1. strontium tin sulfide SrSnS2 in Pmc21: HSE06 hybrid DFT calculated widest gap near the Fermi level 0.414 eV, calculated gap between filled and empty levels 0.414 eV
2. Ni2MoGe3 in Pmc21, (010) surface, 8.8 Å film: r2SCAN meta-GGA mean distance to the nearest neighbour 2.362 Å, distance between the film's outermost nuclei 7.428 Å, shortest distance between two atoms 2.309 Å
3. Ni4AuS8 in F-43m, Fe substituting for Au, 1 in 4: GGA-PBEsol density of states within about 0.4 eV of the Fermi level 0.522 states/eV per atom
4. intermetallic Ni2CuIn2 in P-3m1: GGA-PBEsol volume 15.5 Å³ per atom
5. HfMo2N3 in P6322: GGA-PBEsol density of states within about 0.4 eV of the Fermi level 0.403 states/eV per atom, shear modulus (Hill average) 183.1 GPa, Young's modulus (Hill average) 464.4 GPa, elastic constant C11 493.5 GPa, elastic constant C12 252.4 GPa, elastic constant C13 192.4 GPa
6. CdHgGeSe4 in I-4, neutral mercury vacancy defect (VHg), 35-atom cell, from the pure elements: AM05 (remark: doubtful: it includes the strain energy of another functional's geometry) defect formation energy 2.47 eV
7. Hf2WGa3 in R-3m: r2SCAN meta-GGA bulk modulus 159 GPa
8. calcium oxide CaO3 in Aea2, (010) slab, 9.1 Å film: r2SCAN meta-GGA electron affinity 2.32 eV
9. indium telluride In5Te6 in C2/m, neutral carbon interstitial (C_i), 33-atom cell: r2SCAN meta-GGA largest shift of a host atom 0.999 Å
10. Ti5Mo3C2N2 in C2, neutral molybdenum vacancy defect (VMo) (next to 1 C and 2 N), 36-atom cell: DFT-LDA density of states within about 0.4 eV of the Fermi level 0.634 states/eV per atom
11. intermetallic CoPd3Ni4(100) slab in I4/mmm, 5.5 Å film: PBEsol+DMFT largest lasting moment of a d shell in the paramagnet 1.905 μB, largest instantaneous moment of a d shell 1.973 μB
12. ZnPSeS2 in C2/m, isolated sheet, 2 layers: mTASK electron affinity 2.80 eV
13. intermetallic TiTaWAl in F-43m: optB88-vdW density of states within about 0.4 eV of the Fermi level 0.674 states/eV per atom
14. intermetallic Pt2CuAl in Pmmm: mBEEF density of states within about 0.4 eV of the Fermi level 0.239 states/eV per atom
15. hafnium zirconium tin sulfide Hf2ZrSn2S10 in Cm, neutral zirconium antisite on the tin site (ZrSn) (site 2 of 2), 30-atom cell, from the pure elements: SG4 (remark: doubtful: it includes the strain energy of another functional's geometry) defect formation energy -3.44 eV
16. Hf2TaSe3Te3 in P3m1: HSEsol density of states within about 0.4 eV of the Fermi level 0.290 states/eV per atom